Simulation summary

A surface Zn atom (bonded to O and 2 F, and to 2 F of the adsorbate; 2.7 Å below the adsorbate-free surface's top heavy atom) beside reacted NF3 (split into NO (with O from the slab, with no bond to the surface) and 3 × F (on Zn)) on fluorinated ZnO(10-10) surface of wurtzite, 11.9 F per nm² (coverage 0.75 per nm²) was studied in r2SCAN ΔSCF on r2SCAN+rVV10 geometries (remark: its lab check passed, but had no case like this; the surface is metastable, as it has a lower form; its calibration, in a metal, may not carry over; other products may be lower), where its BE(Zn 2p3/2) relative to E_vac of the surface prior to adsorption (single-line experimental calibration) equals 1028.76 eV.